Calculated properties

Within PET-OMat-S (machine-learned potential), AlCuIrZr in P-43m is found to have a shear modulus (Hill average) of 35.88 GPa, a Young's modulus (Hill average) of 99.57 GPa, a highest zone-centre vibration of the computed cell of 297.8 cm⁻¹, an energy relative to the F-43m order of 33.63 meV/atom, a Poisson's ratio (Hill average) of 0.388 and a longitudinal speed of sound in a polycrystal of 4.471 km/s. Within PBEsol, Mg3Zn3Se5Te in P3m1 is found to have a volume of 25 Å³/atom. FeKF6 in R-3 was studied in PBEsol+SOC (remark: doubtful), where its electron effective mass equals 5.49 m_e. Within MACE-MPA-0 (machine-learned potential), SnGa2NiAg2La3 in Cm is found to have a volume of 23 Å³/atom. Zn4SeTe2S in Cm (+1.6% uniaxial strain along [001]) was studied in PBEsol, where its volume equals 24 Å³/atom. Within PET-MAD-S 1.6 (machine-learned potential), Ba5AgZn4 in P4/mmm is found to have a volume of 34 Å³/atom. Ga4AlPAs4 in R3m was studied in PBEsol, where its volume equals 22 Å³/atom. Within MACE-MPA-0 (machine-learned potential), In2Bi2BaO7 in R32 is found to have a volume of 22 Å³/atom. Within PBEsol, BiPrSe3 in Cmcm is found to have a largest spin moment on one atom of 1.956 μB. Within PBEsol+DMFT, V6C3N in R3 is found to have a largest lasting moment of a d shell in the paramagnet of 0.161 μB, a largest instantaneous moment of a d shell of 1.791 μB and a mass enhancement of the quasiparticles of 1.273. GaVO4 in Cmcm was studied in r²SCAN, where its volume equals 12 Å³/atom. Within PBEsol, Ir6CrMo in P4/mmm (under uniaxial strain of -4.5% in the [100] direction) is found to have a magnetic moment of 0.2 μB/atom. Within r²SCAN, rutile TaO2 in P4_2/mnm (+2.25% strain along [100], no Poisson relaxation) is found to have a mean distance to the nearest neighbour of 2.023 Å, a shortest distance from O to its first shell of neighbours of 2.023 Å and a longest distance from O to its first shell of neighbours of 2.095 Å. Within HSE06, La2S2HF in P-6m2 is found to have a volume of 19 Å³/atom. Within SevenNet-0 (machine-learned potential), Co2IrNb in Amm2 is found to have a shear modulus (Hill average) of 49.63 GPa, a Young's modulus (Hill average) of 138.3 GPa, a Poisson's ratio (Hill average) of 0.394, a longitudinal speed of sound in a polycrystal of 4.734 km/s, a transverse speed of sound in a polycrystal of 1.982 km/s and an elastic Debye temperature of 282.1 K. Within AM05, Ga2Co2Lu in I4/mmm is found to have a theoretical band gap of 0.0 eV. Within PBEsol, Ag6Au2Mn in P-1 (under uniaxial strain of +1% in the [100] direction) is found to have a density of states within about 0.2 eV of the Fermi level of 0.347 states/eV per atom, a spin polarisation near the Fermi level of -19.68 %, a largest spin moment on one atom of 4.094 μB, an energy relative to the unstrained cell of 0.320 meV/atom and a uniaxial stress, positive in tension of 0.659 GPa. Within HSE06, brookite (TiO2) is found to have a theoretical band gap of 3.8 eV. In the lab, it shows a band gap of 3.2 eV (brookite, approximate). C10H4Cl5NO2S in P-1 (under uniaxial strain of -2% in the [001] direction) was studied in HSE06+D3(BJ), where its lowest optical phonon at the zone centre (negative if imaginary) equals 30.33 cm⁻¹. In2CoNiSb2 in R3m was studied in MACE-MPA-0 (machine-learned potential), where its bulk modulus equals 75 GPa. Within r²SCAN, Cs2TlBr3 in Immm is found to have a volume of 45 Å³/atom. RhSr3C3P2N in Pm was studied in SevenNet-l3i5 (machine-learned potential), where its shear modulus (Hill average) equals 10.33 GPa, its Young's modulus (Hill average) equals 27.94 GPa, its Poisson's ratio (Hill average) equals 0.353, its longitudinal speed of sound in a polycrystal equals 3.630 km/s, its transverse speed of sound in a polycrystal equals 1.732 km/s and its elastic Debye temperature equals 203.8 K. TiNbAl6 in Cmme (at 8 GPa) was studied in r²SCAN, where its volume equals 15 Å³/atom. AuAg3Se2 in R32 was studied in SevenNet-l3i5 (machine-learned potential) (remark: without LO-TO splitting), where its highest zone-center phonon equals 217 cm-1.